Q: What does LAK on r2SCAN geometries give for an O atom (bonded to 2 In and 1 Zn; to 2 In and 2 Zn without the defect; 3.72 Å from the defect) at an O vacancy holding two H (charge 0; as two H on metals; the missing O was bonded to 2 In and 2 Zn; nearest metals Zn at 2.1 Å, In at 2.2 Å, Zn at 2.6 Å, In at 3.2 Å and Ga at 3.4 Å) in low-density amorphous InGaZnO₄ (5.24 g/cm³) (remark: such values missed their lab check; a learned potential made the glass; includes a lasting rearrangement of the glass)?
A: The nuclear quadrupole coupling constant C_Q of ¹⁷O is 4.53 MHz.